Calculated properties

- MoWNb2Se8 (Pmm2, orthorhombic), +2.25% uniaxial strain along [100]: r²SCAN+rVV10 density of states within about 0.4 eV of the Fermi level 0.397 states/eV per atom
- Ni2FeCa4C5 (C2/m, monoclinic), +3% biaxial strain in the (001) plane: DFT (LDA) (remark: not the ground state) density of states within about 0.4 eV of the Fermi level 0.442 states/eV per atom, spin polarisation near the Fermi level -51.32 %, largest spin moment on one atom 2.226 μB
- Pb4Sn5Si3 (P3m1, trigonal), at 1 GPa: optB88-vdW density of states within about 0.4 eV of the Fermi level 0.221 states/eV per atom
- TiNbW2Al12 (Pmmm): TM density of states within about 0.4 eV of the Fermi level 0.347 states/eV per atom